First-principles data

r2SCAN meta-GGA predicts that F_O in amorphous In-Zn oxide (In:Zn = 1:3) (O site initially coordinated by four Zn (1.92, 1.96, 1.99, 2.02 Å), Fermi level at the CBM, chemical potentials from ½F2 and ½O2) (remark: a learned potential made the glass; not checked against measurements; one site in one model; in a larger cell the conduction band may take its electrons; includes a lasting rearrangement of the glass) has a formation energy of the defect in the -1 charge state of 1.32 eV.
DD-PBE0 predicts that N on O's site in amorphous InGaZnO4 of low density (5.53 g/cm³) (at an O site originally bonded to In at 2.13 Å, In at 2.16 Å, In at 2.22 Å, In at 2.34 Å, Fermi level at the conduction band minimum, against ½N2 and ½O2) (remark: a learned potential made the glass; not checked against measurements, and a related check on crystals missed; a single hole may be bound too weakly; one site in one model) has a formation energy of the defect in the 0 charge state of 4.76 eV.
HSE06 (relaxed in HSE06) gives interstitial O in amorphous In-Zn oxide (In:Zn = 1:5) (at a site where it rests at charge 0 as a peroxide ion, with O bonded to Zn at 1.99 Å, In at 2.21 Å, and O bonded to Zn at 2.03 Å, In at 2.20 Å, In at 2.47 Å, Fermi level at the conduction band minimum, against ½O2) (remark: a learned potential made the glass; not checked against measurements, and a related check on crystals missed; one site in one model; includes a lasting rearrangement of the glass) a formation energy of the defect in the -1 charge state of 0.36 eV.
RPBE//rev-vdW-DF2 predicts that atomic H adsorbed on Ir(111) precovered with 2.5 (MeCp) per nm² (1.61 nm² cell) (remark: the same calculation in rev-vdW-DF2 missed its lab check on clean surfaces) has an E_form (ref. H2(g)) of -0.21 eV.
r2SCAN meta-GGA predicts that N occupying the oxygen site in amorphous 1:4:1 In-Ga-Zn oxide (at an O site with original bond lengths of 1.81 and 1.87 Å (Ga–O) and 1.94 Å (Zn–O), EF at the CBM, relative to ½N2 and ½O2) (remark: a learned potential made the glass; not checked against measurements, and a related check on crystals missed; one site in one model) has a formation energy of the defect in the +1 charge state of 5.80 eV and a formation energy of the defect in the -1 charge state of 3.88 eV.
r2SCAN+rVV10//rev-vdW-DF2 gives COOH* on the Mo/N-terminated β-Mo2N(001) surface (remark: the same calculation in rev-vdW-DF2 missed its lab check) a formation energy E_f with respect to gaseous H2O, CH4 and H2 of 0.43 eV.
RPBE//rev-vdW-DF2 predicts that NH2/Ru(0001) with 1.3 EtCp nm⁻² preadsorbed (1.59 nm² surface supercell) (remark: the same calculation in rev-vdW-DF2 missed its lab check on clean surfaces) has a ΔE_form (ref. NH3(g) and H2(g)) of -0.29 eV.
optB88-vdW//rev-vdW-DF2 gives adsorbed BOC(CH3)(CHC(CH3)(O)) on Ni(111) (remark: the same calculation in rev-vdW-DF2 missed its lab check; some starts fell apart, so it may be short-lived) a formation energy (gas-phase reference states: BH3, H2O, CH4, H2) of 2.54 eV.
optB88-vdW//rev-vdW-DF2 predicts that SiC on Al-terminated Al3Ti(110) (remark: the same calculation in rev-vdW-DF2 missed its lab check) has a formation energy E_f with respect to gaseous CH4, SiH4 and H2 of 1.27 eV.
r2SCAN meta-GGA predicts that N_O in amorphous In-Zn oxide (In:Zn = 1:2) (site: O, original coordination: 2 Zn (1.95, 1.98 Å) + 2 In (2.17, 2.28 Å), Fermi level: CBM, reference states: ½N2 and ½O2) (remark: a learned potential made the glass; not checked against measurements, and a related check on crystals missed; one site in one model) has a formation energy of the defect in the +1 charge state of 5.24 eV.
r2SCAN+rVV10//rev-vdW-DF2 predicts that CH2CHCH2 on the mixed aluminum/nickel-terminated NiAl (110) surface (remark: the same calculation in rev-vdW-DF2 missed its lab check) has a ΔE_form (ref. CH4(g) and H2(g)) of 3.13 eV.
HISS gives interstitial O in amorphous In-Ga-Zn-O with an In:Ga:Zn atomic ratio of 2:1:3 (at a site where it rests at charge 0 as a peroxide ion, with O bonded to Zn at 2.14 Å, In at 2.27 Å, In at 2.34 Å, and O bonded to Zn at 2.06 Å, Zn at 2.07 Å, Ga at 2.23 Å, Fermi level at the conduction band minimum, against ½O2) (remark: a learned potential made the glass; not checked against measurements, and a related check on crystals missed; a single hole may be bound too weakly; one site in one model) a formation energy of the defect in the -1 charge state of -0.12 eV.
optB88-vdW//rev-vdW-DF2 gives Zn(iPr-amd) adsorbed on Cu(111) (iPr-amd: N,N'-diisopropylacetamidinate) (remark: the same calculation in rev-vdW-DF2 missed its lab check) an energy of formation from Zn(s), CH4(g), NH3(g) and H2(g) of 5.37 eV.
HSE06 hybrid DFT predicts that a Si vacancy close to the interface of a Si0.5Ge0.5 epilayer pseudomorphically strained to Si(001) (3.4 Å into the Si from interface 1, at a site bonded to 4 Si, Fermi level at the VBM of Si0.5Ge0.5, against Si) (remark: one site in one model; not checked against measurements) has a formation energy, charge state +2 of 4.87 eV, a formation energy, charge state +1 of 4.46 eV, a formation energy, charge state 0 of 4.15 eV and a formation energy, charge state -2 of 4.71 eV.
r2SCAN+rVV10//rev-vdW-DF2 gives SiClCH3 on Si-terminated Mo5Si3(110) (remark: the same calculation in rev-vdW-DF2 missed its lab check) a formation energy (gas-phase reference states: CH4, SiH4, HCl, H2) of -1.68 eV.
optB88-vdW//rev-vdW-DF2 predicts that Si(CH3)(N(C(CH3)(NCH3))(CH3)) on Co(0001) (remark: the same calculation in rev-vdW-DF2 missed its lab check) has a formation energy (gas-phase reference states: CH4, NH3, SiH4, H2) of 2.29 eV.
HISS predicts that an O vacancy near the interface of amorphous SiO2 on β-Ga2O3(-201) (1.4 Å into the amorphous SiO2 from interface 1, at a site bonded to 2 Si, Fermi level at the VBM of β-Ga2O3, against O2 molecules) (remark: one site in one model; not converged with the cell's size; not checked against measurements) has a formation energy, charge state +2 of -1.87 eV.
DD-PBE0 gives N on O's site in amorphous In2O3 (at an O site originally bonded to In at 2.09 Å, In at 2.14 Å, In at 2.21 Å, In at 2.27 Å, Fermi level at the conduction band minimum, against ½N2 and ½O2) (remark: a learned potential made the glass; not checked against measurements, and a related check on crystals missed; a single hole may be bound too weakly; one site in one model) a formation energy of the defect in the 0 charge state of 5.19 eV.
RPBE//rev-vdW-DF2 predicts that SiH3SiH2 on TaSi2(10-12) with Si termination and an Cl precoverage of 9.2 per nm² (1.53 nm² surface supercell) (remark: the same calculation in rev-vdW-DF2 missed its lab check on clean surfaces; the surface itself rearranges; the layer rearranges into a higher form than its reference, and a lower one may exist; may include a further rebuilding of the surface; the layer is metastable) has a ΔE_form (ref. SiH4(g) and H2(g)) of 1.62 eV and an adsorption energy penalty vs. the clean surface (positive = weaker binding) of 2.08 eV.
r2SCAN+rVV10//rev-vdW-DF2 predicts that SiI adsorbed on Si-terminated C49-TiSi2(021) (axes a < c < b) (remark: the same calculation in rev-vdW-DF2 missed its lab check) has a formation energy E_f with respect to gaseous SiH4, HI and H2 of -1.65 eV.
optB88-vdW//rev-vdW-DF2 predicts that MoF2 on C-precovered Mo(110) (10.7 C/nm²) (1.12 nm² surface supercell) (remark: the same calculation in rev-vdW-DF2 missed its lab check on clean surfaces; the surface itself rearranges; the layer rearranges into a higher form than its reference, and a lower one may exist; the layer has a lower arrangement that the search missed; may include a further rebuilding of the surface) has an E_f [reference phases: Mo(s), HF(g), H2(g)] of -4.32 eV and an adsorption energy penalty vs. the clean surface (positive = weaker binding) of -2.14 eV.
HISS gives an O vacancy near the interface of SiO2 on the polar faces of GaN (3.6 Å into the amorphous SiO2 from interface 1, the Ga face, (0001), of GaN against SiO2, at a site bonded to 2 Si, Fermi level at the VBM of GaN, against O2 molecules) (remark: one site in one model; a nearby site is lower; a lower state of another sort isn't counted; not checked against measurements) a formation energy, charge state +1 of 3.59 eV.
HISS gives interstitial O in amorphous In-Ga-Zn-O with an In:Ga:Zn atomic ratio of 5:1:6 (local structure when q = 0: peroxide unit, one O bound to Ga/Zn at 1.88/1.98 Å, the other to Zn/Zn at 1.98/2.01 Å, EC − EF = 0, energy referred to ½O2) (remark: a learned potential made the glass; not checked against measurements, and a related check on crystals missed; a single hole may be bound too weakly; one site in one model; includes a lasting rearrangement of the glass) a formation energy of the defect in the -1 charge state of 0.03 eV.
RPBE//rev-vdW-DF2 predicts that cyclo[C(CH3)CH2CH2CHCH]* on Al/Sc-terminated Al3Sc(111) (remark: the same calculation in rev-vdW-DF2 missed its lab check) has a ΔE_form (ref. CH4(g) and H2(g)) of 6.69 eV.
DD-PBE0 gives interstitial Cl in amorphous In-Ga-Zn-O with an In:Ga:Zn atomic ratio of 1:1:4 (site optimized at q = -1 to chloride, Cl bound to Zn neighbors at 2.39 Å, 2.46 Å and 2.66 Å, εF at the CBM, Cl chemical potential from ½Cl2) (remark: a learned potential made the glass; not checked against measurements; one site in one model) a formation energy of the defect in the -1 charge state of -1.24 eV.
RPBE//rev-vdW-DF2 gives Ta(NH2)Br2 adsorbed on the N-terminated (10-11) surface of ε-TaN (remark: the same calculation in rev-vdW-DF2 missed its lab check) an energy of formation from Ta(s), HBr(g), NH3(g) and H2(g) of -3.99 eV.
HSE06 hybrid DFT predicts that oxygen vacancy near the a-Al2O3/a-InGaZnO4 interface (mixed In/Zn coordination (2 In, 2 Zn), 1.6 Å inside a-InGaZnO4 from interface 2, EF at the top of the a-InGaZnO4 valence band, μ set by molecular O2) (remark: one site in one model; not checked against measurements) has a formation energy, charge state 0 of 3.58 eV.
HSE06 hybrid DFT predicts that interstitial O in amorphous Ga-Zn oxide (Ga:Zn = 1:2) (at a site where it rests at charge 0 as a peroxide ion, with O bonded to Ga at 1.95 Å, Zn at 2.07 Å, Zn at 2.25 Å, and O bonded to Zn at 2.07 Å, Zn at 2.09 Å, Fermi level at the conduction band minimum, against ½O2) (remark: a learned potential made the glass; not checked against measurements, and a related check on crystals missed; one site in one model) has a formation energy of the defect in the 0 charge state of 0.80 eV and a formation energy of the defect in the -2 charge state of -2.23 eV.
DD-PBE0 gives F_O in amorphous In-Zn oxide (In:Zn = 1:1) (O site originally coordinated by Zn (1.96 Å) and two In (2.02, 2.14 Å), EF at the CBM, referenced to ½F2 and ½O2) (remark: a learned potential made the glass; not checked against measurements; one site in one model) a formation energy of the defect in the +1 charge state of -1.16 eV and a formation energy of the defect in the -1 charge state of 0.20 eV.
optB88-vdW//rev-vdW-DF2 gives Ti(NH3)F adsorbed on N/Ti-terminated TiN(100) (remark: the same calculation in rev-vdW-DF2 missed its lab check) an energy of formation from Ti(s), HF(g), NH3(g) and H2(g) of -1.96 eV.
optB88-vdW//rev-vdW-DF2 gives adsorbed Pt(CH2)(CH3)(CO)2 on the Si-terminated (011) facet of PtSi (axes chosen so that b < a < c) (remark: the same calculation in rev-vdW-DF2 missed its lab check) an energy of formation from Pt(s), CH4(g), H2O(g) and H2(g) of 4.47 eV.
r2SCAN meta-GGA predicts that Si interstitial near the SiO2/Si3N4 interface (6.6 Å into the amorphous Si3N4 from interface 2, bonded to 4 N at charge +4, bonded to 1 H + 2 N + 1 Si at charge -2, Fermi level at the VBM of amorphous Si3N4, against Si) (remark: one site in one model; the defect moves or rebonds away from this site; not converged with the cell's size; not checked against measurements) has a formation energy, charge state +3 of -2.38 eV and a formation energy, charge state +2 of -2.45 eV.